At the r2SCAN+rVV10 level, the (0 0 1) surface plane of Ta5S2 (tantalum sulfide) (I4/mmm) shows a surface energy σ of 0.38 J/m².

At the DFT-r2SCAN level, the (0 3 -1) surface plane of Y-Pt-Al compound Y4Pt9Al24 (P-1) shows a surface energy σ of 1.68 J/m².

At the DFT-r2SCAN level, the (0001) surface plane of Ti-Ru-Ga compound TiRu4Ga5 (P-3m1) shows a surface energy σ of 1.43 J/m².

At the DFT-r2SCAN level, the (10-11) surface plane of Al2(CN2)3 (R-3c) shows a surface energy σ of 0.67 J/m².

According to DFT-PBEsol, the (1 1 1) surface plane of TiReB3 (titanium rhenium boride) (Cmcm) has a surface energy σ of 2.74 J/m².

At the DFT-r2SCAN level, the (1 0 0) surface plane of Ba2LuBO2N2 (C2/m) shows a surface energy σ of 0.95 J/m².

According to r2SCAN+rVV10, the (2 0 1) surface plane of Hg2Zn2TeSe3 (C2) has a surface energy σ of 0.38 J/m².

According to DFT-r2SCAN, the (-111) surface of Cu16Sb2Si7Se23 (P1) has a surface energy σ of 0.35 J/m².